Simulation summary

Calculations on Zr3V3Au2 in R32 with PET-OMat-S (machine-learned potential) yield a bulk modulus of 123 GPa.

Calculations on half-Heusler TiIrSb in F-43m with WC yield a bulk modulus of 171 GPa.

With DFT-PBEsol, we obtain for CaZn3Ge in I4mm a bulk modulus of 70 GPa.

Calculations on InCdSb in P63mc with DFT-HSE06 yield a bulk modulus of 37 GPa.

With DFT-PBEsol, we obtain for RbKBaSrCl6 in R3 a bulk modulus of 20 GPa.

Calculations on ordered In0.5Ga0.5S in Ima2 with PET-MAD-S 1.6 (machine-learned potential) yield a bulk modulus of 34 GPa.

With PET-MAD-S 1.6 (machine-learned potential), we obtain for NaIrS2 in R3m a bulk modulus of 73 GPa.

With DFT-PBEsol, we obtain for Ga2Al4N3As3 in Pmm2 a bulk modulus of 113 GPa.

With PET-OMAD-S (machine-learned potential), we obtain for ordered Ta0.75Nb0.25Ru in Imm2 a bulk modulus of 251 GPa.

With PET-OMat-S (machine-learned potential), we obtain for ZrNiGe in P4/nmm a bulk modulus of 145 GPa.

With PET-OMat-S (machine-learned potential), we obtain for FeGa2Se4 in I-4 a bulk modulus of 36 GPa.

Calculations on Ti6Ga2BC in C2/m with DFT-HSE06 yield a bulk modulus of 152 GPa.

With DFT-r2SCAN, we obtain for NbNiCuAl in F-43m a bulk modulus of 183 GPa.

With MACE-MPA-0 (machine-learned potential), we obtain for TiNb2V in F-43m a bulk modulus of 126 GPa.

Calculations on YScSb2O8 in I-4m2 with MACE-MPA-0 (machine-learned potential) yield a bulk modulus of 128 GPa.

With PET-OMat-S (machine-learned potential), we obtain for CaHfAu2 in P4/mmm a bulk modulus of 73 GPa.

With DFT-PBEsol, we obtain for TaNbPd2 in P4/mmm a bulk modulus of 222 GPa.

Calculations on Pd2CuIn in P4/mmm with DFT-r2SCAN yield a bulk modulus of 152 GPa.

With MACE-MPA-0 (machine-learned potential), we obtain for MnCoRuSn in Pmmm a bulk modulus of 190 GPa.

With DFT-PBEsol, we obtain for ZrPSe in Immm a bulk modulus of 118 GPa.

With SevenNet-0 (machine-learned potential), we obtain for Na4Ta3NbO12 in Im-3m a bulk modulus of 190 GPa.

Calculations on SrAg2SiSSe3 in P1 with MACE-MPA-0 (machine-learned potential) yield a bulk modulus of 36 GPa.

With PET-OMat-S (machine-learned potential), we obtain for Pt2CuAl in I4/mmm a bulk modulus of 193 GPa.

With DFT-PBEsol, we obtain for AgAlSiS4 in I-4 a bulk modulus of 42 GPa.